Computed values

With r2SCAN+rVV10, we obtain for the (110) surface of Ti2VN3 (I4/mmm) (8.3 Å film) (remark: doubtful: it includes the strain energy of another functional's geometry) a surface energy γ of 1.69 J m-2.